Computed values

Formula  System  Method  Remark  Result
AsH3 on α-cristobalite SiO2(101) with 4.9 F/nm²  molecular adsorbate, areal density 0.61 nm⁻²  rev-vdW-DF2//r2SCAN+rVV10  not checked against measurements  binding energy to the surface (negative if bound) -0.19 eV
Si2Cl6 on the bare In0.5Ga0.5As(110) surface  molecular adsorbate, areal density 0.69 nm⁻²  rev-vdW-DF2//r2SCAN+rVV10  the same calculation in r2SCAN+rVV10 missed its lab check; the alloy is an ordered stand-in; at best metastable, as a reacted form is lower in r2SCAN+rVV10  binding energy to the surface (negative if bound) -0.71 eV
CH3OH adsorbed on Ru(0001) precovered with 2.5 acac per nm²  1.59 nm² cell, acac: acetylacetonate  rev-vdW-DF2  this method missed its lab check on clean surfaces  ΔE_ads (negative for stable adsorption) -0.83 eV
SiF4 adsorbed on an IrSi(011) slab (axes b < a < c), Si-terminated and precovered with 15.3 Si per nm²  slab area 1.57 × 10⁻¹⁴ cm² per cell  RPBE//rev-vdW-DF2  the same calculation in rev-vdW-DF2 missed its lab check on clean surfaces; the layer is metastable  ΔE_ads (negative for stable adsorption) 0.12 eV; change in adsorption energy relative to the clean surface (positive = weaker binding) 0.01 eV